Y<sub>2</sub>AgCuO<sub>4</sub> in P-6m2, hexagonal, (10-11) slab, outermost layer half a plane of Y, subsurface O by r2SCAN -> mean surface energy 1.15 J/m², empty surface states below conduction bottom 0.64 eV, mean tensile surface stress averaged over directions -0.1 N/m
beta-AgVO<sub>3</sub> in Cm, monoclinic, Si<sub>V</sub>, Wyckoff site 2a, x = 0.87, y = 0, z = 0.3 by r²SCAN with HSE06 band edges -> transition level above valence band (0/-1) 0.81 eV, transition level below conduction band (0/-1) 2.04 eV
ZnS in P3m1, trigonal, Zn<sub>S</sub>, Wyckoff position 1b at (1/3, 2/3, 0.84) by r²SCAN with HSE06 band edges -> emission width at 300 K (hole capture at charge +1) 0.42 eV
La<sub>2</sub>Rh<sub>3</sub>Al<sub>9</sub> in Cmcm, orthorhombic, (100) slab, outermost layer LaRhAl<sub>2</sub>, subsurface Al by r2SCAN -> tensile surface stress averaged over directions 2.0 N/m
rutile SnO2 in P42/mnm, In on Sn's site next to Zn on Sn's site by HSE06 (remark: the host may rearrange around In_Sn–Zn_Sn(0); the host may rearrange around In_Sn–Zn_Sn(-1)) -> transition level above valence band (0/-1) 1.35 eV, transition level below conduction band (0/-1) 1.49 eV
Sc<sub>4</sub>RhPt<sub>2</sub>Zn in R-3m, rhombohedral, (10-11) slab, outermost layer half a plane of Zn, subsurface Sc by r2SCAN -> work function 3.40 eV
HgCd<sub>3</sub>Te<sub>4</sub> in P-4m2, tetragonal, (100) slab, outermost layer Cd<sub>2</sub>Te<sub>2</sub>, subsurface HgCdTe<sub>2</sub>, from the bulk band edges by HSE06 -> ionization energy 5.57 eV
ZrS<sub>3</sub> in P2<sub>1</sub>/m, monoclinic, P<sub>S</sub>, crystallographic site 2e, x/a = 0.03, y/b = 0.25, z/c = 0.83 by r²SCAN+rVV10 with HSE06 band edges -> unpaired electrons (charge +3) 0.00, unpaired electrons (charge +2) 1, unpaired electrons (charge +1) 0.00, unpaired electrons (charge 0) 1, unpaired electrons (charge -1) 0.00
baddeleyite-type HfO<sub>2</sub>, Sn<sub>Hf</sub>–Ca<sub>Hf</sub> pair by HSE06 -> binding energy (positive if they attract) (Fermi level at mid-gap) 0.11 eV
Ba<sub>2</sub>Ca(BO<sub>3</sub>)<sub>2</sub> in C2/m, monoclinic, Li<sub>Ca</sub> by r²SCAN with HSE06 band edges (remark: further charges may be stable) -> emission width at 300 K (electron capture at charge 0) 0.78 eV
ullmannite-type BiIrSe, (100) slab, outermost layer BiSe, subsurface Ir by r2SCAN -> filled surface states above valence top 0.26 eV, empty surface states below conduction bottom 0.17 eV, tensile surface stress averaged over directions -0.1 N/m
SrErCuS<sub>3</sub> in Cmcm, orthorhombic, (130) slab, outermost layer Cu, subsurface SrS, from the bulk band edges by HSE06 (remark: 4f levels left out) -> electron affinity 2.48 eV
Mg<sub>3</sub>IrO<sub>6</sub> in R-3, rhombohedral, (11-20) slab, outermost layer half a plane of Mg, subsurface O by r2SCAN -> filled surface states above valence top 0.33 eV, tensile surface stress averaged over directions -0.3 N/m
Cs2SO4 in Pnma, interstitial O, in the growth that favours it most by r²SCAN with HSE06 band edges -> formation energy with Fermi level in mid gap 2.79 eV
PtO<sub>2</sub>N<sub>2</sub> in R-3m, rhombohedral, Cl<sub>O</sub> by r²SCAN+rVV10 with HSE06 band edges (remark: further charges may be stable) -> zero phonon line (electron capture at charge +1) 1.72 eV, relaxation energy (electron capture at charge +1) 0.57 eV, mean phonon energy (electron capture at charge +1) 32 meV, lower bound on the Huang Rhys factor (electron capture at charge +1) 18.2, classical barrier to nonradiative capture (electron capture at charge +1) 0.57 eV, emission peak if radiative (electron capture at charge +1) 1.14 eV
AgCuAl2S4 in I-42m, (102) surface, ending in S over AgCuAl2S2, from the bulk band edges by r2SCAN -> ionization energy 5.62 eV
Ba<sub>4</sub>Mn<sub>3</sub>O<sub>10</sub> in Cmce, orthorhombic, (001) slab, outermost layer half a plane of O, subsurface BaMnO<sub>2</sub>, Ba, 2 O, Mn, 2 O, Ba, BaMnO<sub>2</sub>, 2 O and Mn, from the bulk band edges by HSE06 -> ionization energy 6.54 eV
2H delafossite CuInO<sub>2</sub>, H<sub>i</sub> by r²SCAN with HSE06 band edges -> unpaired electrons (charge +1) 0.00, unpaired electrons (charge 0) 1
rock-salt HoS, (110) slab, outermost layer HoS, subsurface HoS by r2SCAN -> outer atoms move out from slab middle (Ho) -0.17 Å, outer atoms move out from slab middle (S) 0.07 Å
cuprite Cu<sub>2</sub>O, V<sub>O</sub>–Na<sub>Cu</sub> pair by HSE06 -> binding energy (positive if they attract) (Fermi level at the valence band's top) -0.34 eV, binding energy (positive if they attract) (Fermi level at mid-gap) -0.34 eV, binding energy (positive if they attract) (Fermi level at the conduction band's bottom) -0.34 eV, binding energy (positive if they attract) (between neutral defects) -0.34 eV
Ga2O3 in C2/m, As migration by the interstitial mechanism, β-phase, charge +3 by HSE06 -> migration barrier (along [0 1 0]) 0.83 eV
La2Si3O9 in C2/m, (100) surface, ending in O over LaO, from the bulk band edges by r2SCAN -> electron affinity 1.27 eV
beta-SnB<sub>4</sub>O<sub>7</sub>, C<sub>O</sub>, Wyckoff position 4b at (0.22, 0.87, 0.27), most favourable chemical potential limit for the defect by r²SCAN with HSE06 band edges (remark: further charges may be stable) -> formation energy with Fermi level in mid gap 3.42 eV
HgBeTe₂ in I4̄2d, #122, missing mercury atom, growth conditions most conducive to defect formation by r²SCAN+rVV10 with HSE06 band edges -> formation energy with Fermi level in mid gap 0.20 eV